{"compound": "CsLa2AgTe4", "space_group": "Cmcm", "method": "hybrid DFT (HSE06)", "theoretical minimum direct band gap [eV]": 1.69, "theoretical Eg (with SOC) [eV]": 1.33}